Calculated properties

Task: estimate the r2SCAN meta-GGA result for MgTlSb (Pnma, no. 62).
Answer: r2SCAN band gap without spin-orbit coupling 0.61 eV

Q: What does r2SCAN meta-GGA give for BaSrCdAs2 (Cmc2_1, no. 36)?
A: The r2SCAN band gap without spin-orbit coupling is 1.01 eV.

In the lab, Sb2Te1.5Se1.5 (alloy) shows an optical gap of 0.09 eV (optical properties).
Q: What does r2SCAN meta-GGA give for ordered Sb2Te1.5Se1.5 (Cm, no. 8)?
A: The r2SCAN band gap without spin-orbit coupling is 0.23 eV.

Task: estimate the r2SCAN meta-GGA result for Ca2ZnMoN4 (Pmn21).
Answer: r2SCAN band gap without spin-orbit coupling 2.62 eV

Task: estimate the r2SCAN meta-GGA result for C5H8FNO2 (P2_12_12_1, no. 19).
Answer: r2SCAN band gap without spin-orbit coupling 5.65 eV

Task: estimate the r2SCAN meta-GGA result for C5H4Cl2N2O (Pna2_1, no. 33).
Answer: r2SCAN band gap without spin-orbit coupling 3.87 eV

Q: What does r2SCAN meta-GGA give for Li4AuI5 (R3m, no. 160)?
A: The r2SCAN band gap without spin-orbit coupling is 1.47 eV.

Task: estimate the r2SCAN meta-GGA result for BaB5O7F3 (Cmc2_1, no. 36).
Answer: r2SCAN band gap without spin-orbit coupling 7.28 eV

Task: estimate the r2SCAN meta-GGA result for C10H11ClN3O4P (P-1, no. 2).
Answer: r2SCAN band gap without spin-orbit coupling 2.82 eV

Task: estimate the r2SCAN meta-GGA result for Rb2LiAuH4 (Fddd, no. 70).
Answer: r2SCAN band gap without spin-orbit coupling 2.55 eV

Q: What does r2SCAN meta-GGA give for CuNBr (P2_1/c, no. 14)?
A: The r2SCAN band gap without spin-orbit coupling is 2.39 eV.

Q: What does r2SCAN meta-GGA give for Sr3P2 (strontium phosphide) (P-3m1, no. 164)?
A: The r2SCAN band gap without spin-orbit coupling is 1.04 eV.

Q: What does r2SCAN meta-GGA give for C13H13NO2 (P2_1, no. 4)?
A: The r2SCAN band gap without spin-orbit coupling is 2.93 eV.

Q: What does r2SCAN meta-GGA give for Cs2SeS4 (C2/m)?
A: The r2SCAN band gap without spin-orbit coupling is 1.65 eV.

Q: What does r2SCAN meta-GGA give for Na2BiCuF8 (P-1)?
A: The r2SCAN band gap without spin-orbit coupling is 0.30 eV.

Q: What does r2SCAN meta-GGA give for K3NaBe2F8 (P-3m1, no. 164)?
A: The r2SCAN band gap without spin-orbit coupling is 7.94 eV.

Task: estimate the r2SCAN meta-GGA result for C10H4O4Pb (P-1, no. 2).
Answer: r2SCAN band gap without spin-orbit coupling 3.10 eV

Task: estimate the r2SCAN meta-GGA result for Pt2In2O7 (Fd-3m, no. 227).
Answer: r2SCAN band gap without spin-orbit coupling 2.74 eV

Task: estimate the r2SCAN meta-GGA result for Rb3Na(SeO3)2 (P-3m1, no. 164).
Answer: r2SCAN band gap without spin-orbit coupling 4.56 eV

Task: estimate the r2SCAN meta-GGA result for K2Ag2SiS4 (Fddd, no. 70).
Answer: r2SCAN band gap without spin-orbit coupling 2.71 eV

In the lab, La2S3 (phase not stated) shows a band gap of 2.7 eV.
Task: estimate the r2SCAN meta-GGA result for La2S3 (lanthanum sulfide) (Pnma, no. 62).
Answer: r2SCAN band gap without spin-orbit coupling 1.32 eV

Task: estimate the r2SCAN meta-GGA result for Rb3SrCd2Cl9 (P-3m1).
Answer: r2SCAN band gap without spin-orbit coupling 3.95 eV

Q: What does r2SCAN meta-GGA give for C4H4N8 (P2_1/c, no. 14)?
A: The r2SCAN band gap without spin-orbit coupling is 2.48 eV.

Q: What does r2SCAN meta-GGA give for C12H15Cl3NO5P (P2_1, no. 4)?
A: The r2SCAN band gap without spin-orbit coupling is 4.14 eV.

Q: What does r2SCAN meta-GGA give for half-Heusler TiRhSb?
A: The r2SCAN band gap without spin-orbit coupling is 0.94 eV.

Experiment gives Li4SnS4 (Pnma) a band gap of 3.54 eV (orthorhombic).
Q: What does r2SCAN meta-GGA give for orthorhombic lithium orthothiostannate?
A: The r2SCAN band gap without spin-orbit coupling is 2.87 eV.

Task: estimate the r2SCAN meta-GGA result for C11H12N2O2 (P2_1, no. 4).
Answer: r2SCAN band gap without spin-orbit coupling 3.87 eV

Q: What does r2SCAN meta-GGA give for SrAgBr2Cl (P2_1/m, no. 11)?
A: The r2SCAN band gap without spin-orbit coupling is 2.76 eV.

Q: What does r2SCAN meta-GGA give for C18H12Br2F4N2 (P-1, no. 2)?
A: The r2SCAN band gap without spin-orbit coupling is 3.45 eV.

Task: estimate the r2SCAN meta-GGA result for C16H12O2S2 (P2_1/c, no. 14).
Answer: r2SCAN band gap without spin-orbit coupling 2.77 eV

Q: What does r2SCAN meta-GGA give for Sn3Se2S2 (C2/m, no. 12)?
A: The r2SCAN band gap without spin-orbit coupling is 0.62 eV.

Task: estimate the r2SCAN meta-GGA result for BaThSb2 (R-3m, no. 166).
Answer: r2SCAN band gap without spin-orbit coupling 0.30 eV